Formula  System  Functional  Remark  Formation energy relative to monoclinic P21/c bulk and gas-phase H₂O at 0 K [meV per cation]
a free-standing (111) film of 5 cation layers cut from non-polar orthorhombic (Pbcn) HfO2  indexed on a 4.9 × 5.7 × 5.2 Å cell, with 2 H2O taken up on each face per 48 Å² cell  PBEsol on r2SCAN+rVV10 geometries  not checked against measurements; it may have no barrier to the lower form; only metastable  179.0